Computed values

## Hg5S4Se [#160]
LDA results
enthalpy of formation: -0.3 eV per atom

## Y2ZrScSn4 [Cm]
r2SCAN+SOC results
enthalpy of formation: -0.7 eV per atom